an N vacancy near the interface of Si3N4 on the polar faces of GaN, 6.0 Å into the GaN from interface 2, the N face, (000-1), of GaN against Si3N4, at a site bonded to 4 Ga | HSE06 hybrid DFT (remark: one site in one model) | smallest Ga-Ga interatomic distance across the vacant site (charge state +2): 3.48 Å | largest atomic Hirshfeld spin population, on Ga, charge state +2: 0.17 μB